Simulation summary

Formula, Space group, System, Theory, Calculated bandgap [eV]
ScCa2BiO6, R3, +3.38% shear strain between [0001] and [11-20], QSGW, 5.16
boron selenide (B₂Se₃), Cmc2₁, -, r2SCANh, 2.69
Sc₃TiRh₂, P4mm, -, r2SCAN+SOC, 0.00
AlVO4, F-43m, at 3 GPa, GW (G₀W₀@PBE), 6.60
NbMoSSe₃, P3m1, -, DFT-r2SCAN, 0.00
SnGe₃, P3m1, "-3% [112̄0] uniaxial strain, lateral dimensions fixed", DFT-PBEsol, 0.00
LuZn, Pm-3m, on the lattice of ZrZn, r2SCAN+SOC, 0.00
CuHg₂GaTeS₃, Cm, -, HSEsol, 0.83